Calculated properties

[rev-vdW-DF2] surface reaction MoO2(NH3)Cl2(ads) → MoO2(NH3)Cl(ads) + Cl(ads) on the Mo/N-terminated (001) plane of β-Mo2N (remark: this method puts whole depositions too far uphill): reaction energy for separately adsorbed reactants and products = 0.24 eV
[PBEsol] Co_3 on clean distorted-cubic TaN(100), lowest-energy isomer identified, without surface reaction (remark: the same calculation in r2SCAN+rVV10 missed its lab check; a soft, vacancy-free slab, unlike the real crystal): binding energy per atom relative to isolated adatoms (positive = bound) = 0.52 eV, E_detach (one atom to an isolated adatom) = 0.72 eV, energy per atom above the bulk-metal reference = 1.40 eV, Eb/n relative to isolated gas-phase atoms (positive = bound) = 4.42 eV
[PBE0-D3(BJ)//ωB97X-D3(BJ)] gas-phase dissociative electron attachment e⁻ + SiH3(iBu) → SiH3⁻ + iBu (remark: not checked against measurements): thermochemical threshold at 0 K = 2.14 eV
[harmonic transition-state theory on optB88-vdW//rev-vdW-DF2] reaction Mo((CH3)3CN)2(C2H5)Cl* → Mo((CH3)3CN)2Cl* + C2H5* on Mo(110) (remark: the same calculation in rev-vdW-DF2 missed its lab check on barriers; a bond is so stretched that an adsorbate may be little more than its pieces; an earlier saddle may be higher): log10(kf/s⁻¹) at 200 °C = 10.5, log10(kf/s⁻¹) at 300 °C = 10.8, log10(kf/s⁻¹) at 400 °C = 11.1
[HSE06] monoclinic ZrO2 (space group No. 14), C on the O site, charge +2, spin 1, on the O site with 3 Zr at a mean 2.09 Å, about C1 symmetry, nucleus: Zr with 6 O at 2.03 to 2.32 Å and 1 C at 2.44 Å, 2.44 Å from the atom with the most spin (remark: this charge is never the stable one; the ground state is unsure; the isotropic part is numerically unsure by about 3 MHz; the isotropic part lacks core polarization): smallest-magnitude principal value of the ⁹¹Zr hyperfine tensor = -20.9 MHz, ⁹¹Zr hyperfine interaction tensor eigenvalue of second-largest magnitude = -21.3 MHz, ⁹¹Zr hyperfine interaction tensor eigenvalue of greatest magnitude = -37.4 MHz
[r2SCAN on HSE06 geometries] diamond cubic Si (space group No. 227), substitutional Tc dopant, charge +1, spin 1, about Td symmetry, nucleus: Tc with 4 Si at 2.41 to 2.42 Å, part of the defect and with the most spin (remark: not fully relaxed): ∫(ρ↑ − ρ↓) dV over the atom's Voronoi cell = 1.746 electrons
[r2SCAN-D4/SMD//B3LYP-D4 with 12 explicit outer waters] aqueous equilibrium C6H6O7²⁻ ⇌ C6H5O7³⁻ + H⁺, ligand, in any protonation state: citrate (remark: the method's mean absolute error on like measurements is 2.0 log units): acid dissociation constant (pKa) at 25 °C = 6.2
[RPBE//rev-vdW-DF2] PH(ad) → H(ad) + P(ad) on IrSi(011) (Si termination, b < a < c) (remark: not checked against measurements): reaction energy for separately adsorbed reactants and products = 0.09 eV
[ωB97M-V/SMD//B3LYP-D4] third transition state in the aqueous cleavage of the Si-O bond of Si(OH)3-OCH3 (a cluster model of deposited SiO2) by HF, 3 further explicit waters, etchant at 1 mol/L, associative path; at this point: Si-O breaks: Wiberg index of the scissile Si–O bond to the leaving group = 0.24, net atomic charge of the silicon centre from intrinsic atomic orbitals = 1.95 e, net atomic charge of the leaving O from IAO population analysis = -0.59 e
[ωB97M-V/C-PCM//B3LYP-D4] attack of HF2⁻(aq) that breaks the Y–O bond of Y(OH)2(H2O)-OSi(OH)3 (a cluster representing yttrium silicate), microsolvated by 3 additional H2O, etchant at 1 M, associative route (new group binds the metal first), not the lowest identified (remark: this method missed its lab check; the metal has fewer neighbors than in many solids, so may react far more easily than its film; the metal may hold too few waters; ωB97M-V's barriers on metals are below measured ones; forms with a further bridge, which can be much lower, were left out): effective activation Gibbs energy at 25 °C (maximum rise above the lowest preceding minimum, reactants included) = 62.8 kJ/mol
[HSE06] θ-Al2O3, migration of the H interstitial, path: the lowest for long-range travel along one line, charge +1 (remark: not checked against measurements): activation energy for migration = 0.34 eV, migration volume ΔVm = ∂Em/∂P = -1.8 Å3, slope of migration energy vs. tensile biaxial strain in the (001) plane = 41 meV/%, dE_m/dε (uniaxial stress ∥ [100], tensile ε > 0) = 21 meV/%
[r²SCAN] amorphous 4:2:3 indium-gallium-zinc oxide, Zn atom (bonded to 4 O; 2.56 Å from the defect) at interstitial H (charge +1; as a hydroxyl; nearest metals Zn at 2.2 Å, Zn at 2.6 Å, In at 2.6 Å, In at 2.7 Å and In at 2.8 Å) (remark: not checked against measurements; a learned potential made the glass; without the cell's charged background, about 0.2 eV higher per unit of positive charge; with the core hole its sign may differ): Zn 1s XPS binding energy shift (initial-state approximation) referenced to the mean of all Zn sites in the defect-free film = 0.08 eV, change in the atom's initial-state Zn 1s binding energy on introducing the defect = 0.34 eV